Compound & Space group & Theory & Formation energy per atom [eV/atom] \\
\hline
Li₅Mn₂BiP₂ & I4/mmm & r²SCAN+rVV10 & -0.66 \\
Li7Ge2O6F3 & Cmc21 & r²SCANh & -2.48 \\